{"formula": "Ti2Fe2Pt2GaAl", "sg": "P-4m2, No. 115", "xc": "r²SCAN", "worst-axis ρ0λ [×10⁻¹⁶ Ω m²]": 22.9}
{"formula": "Pd2PtCu5", "sg": "I4/mmm, No. 139", "xc": "r²SCAN", "worst-axis ρ0λ [×10⁻¹⁶ Ω m²]": 13.9}